First-principles data

Compound, Space group, Method, Result
C6H16Cl2CuN8O2S2, P21/c, r²SCAN+rVV10, absolute difference between majority- and minority-spin VBM energies 0.00 eV; spin splitting between the conduction band edges 2.81 eV
Ba3O2At2, C2/m, r²SCAN+rVV10 shifted to the HSE06 gap, "RI (589 nm, ⊥ bc plane) 2.00; refractive index for 589 nm light polarised parallel to the b-axis 2.06; refractive index at 589 nm for light polarized along c 2.11"
AgAuSn4, I-4m2, r2SCAN meta-GGA, ε2 at 0.5 eV excluding the intraband (Drude) term 157; ε2 at 0.75 eV excluding the intraband (Drude) term 127; ε2 at 1 eV excluding the intraband (Drude) term 77; ε2 at 1.25 eV excluding the intraband (Drude) term 45; ε2 at 1.5 eV excluding the intraband (Drude) term 34; ε2 at 2 eV excluding the intraband (Drude) term 19
YPS4, I41/acd, r2SCAN meta-GGA, mean atoms-in-molecules (AIM) basin volume for Y 15.0 Å³; mean atoms-in-molecules (AIM) basin volume for P 9.8 Å³; mean atoms-in-molecules (AIM) basin volume for S 28.2 Å³
GaHfS, P4/nmm, r2SCAN meta-GGA, optical absorption per unit volume of a small spherical particle in water between 400 and 700 nm 16 μm²/μm³; optical absorption per unit volume of a small spherical particle in water between 700 and 1350 nm 8.1 μm²/μm³
Y3Co2B2N3, I4/mmm, r2SCAN meta-GGA, D(EF) 0.20 per eV per atom
Sc3Rh4In, R-3m, r2SCAN meta-GGA, bulk modulus K 157 GPa
La3AgAu2, P4/mmm, r2SCAN meta-GGA, ε2 at 0.5 eV excluding the intraband (Drude) term 36; ε2 at 0.75 eV excluding the intraband (Drude) term 28; ε2 at 1 eV excluding the intraband (Drude) term 23; ε2 at 1.25 eV excluding the intraband (Drude) term 19; ε2 at 1.5 eV excluding the intraband (Drude) term 15; ε2 at 2 eV excluding the intraband (Drude) term 17